First-principles data

Dy2NiSn6 (Cmmm); DFT-r2SCAN; λ at the reflectance dip 470 nm; minimum reflectance of the dip 53 %
BiBr$_{2}$Cl (C2/m); r2SCAN+rVV10; V/N 34 Å³/atom